1. ordered Hf₀.₅Zr₀.₅O₂ (Cmmm, No. 65), Ca replacing Zr (Ca_Zr): DD-RSH-CAM highest stable defect charge state 2 e, lowest stable charge state q -2 e
2. amorphous phase of GeSe₂, reaction Se-Se + H2S → Se-SH + H-Se of one molecule with one Se-Se bond, at one 2.35 Å bond picked as typical, with the attacked Se bonded to 1 Se and 1 Ge, and the leaving Se to 1 Se and 1 Ge at an angle of 94° to the bond: r2SCAN on r2SCAN+rVV10 geometries (remark: not checked against measurements; a learned potential made the glass) energy of the pre-reaction complex relative to the gas-phase molecule and the bare glass -0.02 eV
3. (100) face of bare copper, ordered monolayer of the carboxylic acid C7H5F9O2 (R-COOH → RCOO* + ½ H2, R = 1H,1H,2H,2H-perfluorohexyl), 2.25 molecules per nm², 1 per cell: rev-vdW-DF2 (remark: this kind of calculation missed its lab check; such changes were mostly too negative) work function change upon coating 0.00 eV
4. amorphous HfO₂ with 6.7 OH groups/nm², Si atom (bonded to 3 H and N) of intact adsorbed SiH3(NMe2), coverage 0.84 per nm²: HSE06 ΔSCF on r2SCAN+rVV10 geometries (remark: its lab check passed, but had no case like this; one small patch, and a learned potential made the glass) BE(Si 2p3/2) relative to E_vac of the surface prior to adsorption (single-line experimental calibration) 105.98 eV
5. TaN (tantalum(III) nitride) (P6̄2m, No. 189), bound P–vacancy pair, with the vacancy on the Ta site,, the lowest of the inequivalent Ta sites, P next to 3 N, including the vacancy's formation, P taken from P2 gas, removed Ta referred to the pure element: PBEsol on rescaled r2SCAN geometries (remark: not checked against measurements) solution energy without ZPE correction 2.63 eV, solution energy including r2SCAN zero-point energy 2.68 eV
6. hexagonal indium mononitride, Pt interstitial (Ptᵢ): DD-RSH-CAM (remark: an unsure finite-size correction; a lower state may be missing; spin-orbit coupling matters here, and is left out; less sure for a partly filled d or f shell; this method missed its lab check) (+/2+) charge transition level above the VBM 0.34 eV, (+/2+) charge transition level below the CBM 0.34 eV
7. Si (Fd-3m) doped with 1.56 at.% substitutional Zn (7.7×10²⁰ cm⁻³), periodic array of neutral dopants, at the undoped r2SCAN lattice, no spin-orbit coupling: TASK on r2SCAN geometries (remark: not checked against measurements) energy of the VBM above the Fermi level for the undoped host at the same hole concentration, assuming rigid bands 0.445 eV, density of states at the Fermi energy for a rigid-band model of the pristine host with equal hole density 5.7e+21 per eV per cm³
8. gaseous SiCl3(NMe2), name: trichloro(dimethylamino)silane: G0W0@ωB97X-D3(BJ)//ωB97X-D3(BJ) vertical ionization energy from occupied level 1 (counted from the HOMO, degenerate levels as one) 9.5 eV, vertical ionization energy from occupied level 2 (counted from the HOMO, degenerate levels as one) 11.7 eV, vertical ionization energy from occupied level 3 (counted from the HOMO, degenerate levels as one) 12.0 eV, vertical ionization energy from occupied level 4 (counted from the HOMO, degenerate levels as one) 12.5 eV, vertical ionization energy from occupied level 5 (counted from the HOMO, degenerate levels as one) 12.7 eV, vertical ionization energy from occupied level 6 (counted from the HOMO, degenerate levels as one) 13.7 eV
9. gaseous SbH2(SiMe3), name: dihydrido(trimethylsilyl)antimony: binary-encounter-Bethe (BEB) theory on G0W0 levels//ωB97X-D3(BJ) (remark: not checked against measurements) ⟨σ_ion v⟩ for Maxwellian electrons at kT_e = 2 eV 8e-16 m³/s, ⟨σ_ion v⟩ for Maxwellian electrons at kT_e = 3 eV 5.7e-15 m³/s, ⟨σ_ion v⟩ for Maxwellian electrons at kT_e = 5 eV 3.3e-14 m³/s, ⟨σ_ion v⟩ for Maxwellian electrons at kT_e = 10 eV 1.5e-13 m³/s
10. amorphous In-Ga-Zn oxide (In:Ga:Zn = 3:2:1), Ga atom (bonded to 4 O at 1.84 to 1.96 Å), defect-free, quenched sample 6: HSE06 on r2SCAN geometries (remark: such values missed their lab check; a learned potential made the glass) ⁷¹Ga quadrupole coupling constant (C_Q) -22.1 MHz
11. a-HfO₂ on a-In₃GaZn₂O₈, O atom (bonded to 3 Hf at 2.13 to 2.23 Å; 2.4 Å from the defect's centre; 2.5 Å into the amorphous HfO2 from the interface) at an O vacancy (charge 0; 0.4 Å into the amorphous HfO2 from the interface) in a stack: HSE06 ΔSCF (remark: atoms' shifts narrowly missed their lab check; one small model of the interface) ΔBE(O 1s) vs. the interior mean of defect-free amorphous HfO₂ -0.09 eV
12. 2H-aluminium nitride, Ge replacing Al adjacent to a vacancy on the N sublattice (Ge_Al–V_N), charge -1, spin 1/2, about Cs symmetry, nucleus: N with 4 Al at 1.86 to 1.92 Å, 3.57 Å from the atom with the most spin, mean of 2 alike: HSE06 hybrid DFT (remark: this charge is never the stable one) a_iso(¹⁴N) 24.1 MHz, nitrogen-14 anisotropic hyperfine parameter (A∥ − a)/2 2.78 MHz, ¹⁴N NQCC 0.25 MHz, quadrupolar asymmetry parameter ηQ 0.71, spin density integrated over the atom's Voronoi cell 0.060 electrons, PAW-sphere s spin population of the atom 0.008 electrons
13. bare (111) face of Cu₂O, Cl atom (bonded to Cu of the surface) of reacted SiCl4 (split into Cl3Si (on Cu and O) and Cl (on Cu)), coverage 0.81 per nm²: r2SCAN on r2SCAN+rVV10 geometries (remark: another termination may be more stable; the surface is metastable, as it has a lower form; includes a rearrangement of the slab; other products may be lower) atoms-in-molecules (AIM) charge on Cl in the ground state -0.58 e, Bader charge of Cl with the core hole (hole charge included) 0.04 e, Bader electrons gained by the adsorbate upon core-hole creation (overestimates the charge transfer) 0.33
14. surface reaction (CH₃)₂NNH₂* → N(CH₃)₂* + NH₂* on Mo(110) precovered with 2.3 (Cp)/nm², 1.75 nm² cell: harmonic transition-state theory on rev-vdW-DF2 (remark: this method missed its lab check on clean surfaces' barriers; may be too fast, as any rise to the separated fragments isn't counted) log₁₀ of the forward rate constant kf (s⁻¹) at 200 °C 12.0, log₁₀ of the forward rate constant kf (s⁻¹) at 300 °C 12.3, log₁₀ of the forward rate constant kf (s⁻¹) at 400 °C 12.4
15. orthorhombic Sb2Se3 (Pnma), Br on Se's site, on the 4c site with 3 Sb neighbours at a mean 2.76 Å, with the pure elements as reservoirs: rev-vdW-DF2 with HSE06 band edges (remark: a lower state may be missing; not checked against measurements) defect formation energy at mid-gap -0.40 eV, ground-state defect charge for EF − EV = Eg/2 1 e
16. SiH₃Cl* dissociation to SiH₃* + Cl* on the (111) face of Si-terminated NiSi₂ carrying 1.7 PF₃ per nm², 1.15 nm² cell: rev-vdW-DF2 (remark: not checked against measurements; an adsorbed state may be short-lived) reaction energy E_rxn, non-interacting separate adsorbates -1.03 eV